Simulation summary

Calculations on an O atom (neighbours Ga at 1.81 Å (which has 4 O), Ga at 1.89 Å (5 O), Ga at 2.03 Å (5 O); 2.26 Å from the defect) at an O vacancy (charge +2; the missing O was bonded to 3 Ga; nearest metals Ga at 2.2 Å, Ga at 2.5 Å, Ga at 2.6 Å, Ga at 3.1 Å and Zn at 3.1 Å) in amorphous gallium zinc oxide with an atomic Ga:Zn ratio of 5:1 with LAK ΔSCF on r2SCAN geometries (remark: not checked against measurements; a learned potential made the glass; without the cell's charged background, about 0.2 eV higher per unit of positive charge) yield an O 1s chemical shift in binding energy, referenced to the average of all O sites in the defect-free film of 0.45 eV.

With HISS, we obtain for a Co substitutional on Hf in hafnon (hafnium silicate) (total magnetic moment 4 μB for q = -1 and 3 μB for q = -2) (remark: a real capture probably passes through an excited state; such barriers missed their lab check, and real ones can be far lower) a Marcus hole-capture barrier, q = -2 of 0.65 eV.